Computed values

DFT (r2SCAN) predicts that In solute at the Σ3 (112)[1-10] STGB in fcc Rh (solute on the Rh site 0.5 Å away from the interface plane, boundary area of 0.71 nm² per solute atom) (remark: this method missed its lab check) has a segregation energy ΔE_seg from a bulk Rh substitutional site (negative if bound) of -0.24 eV.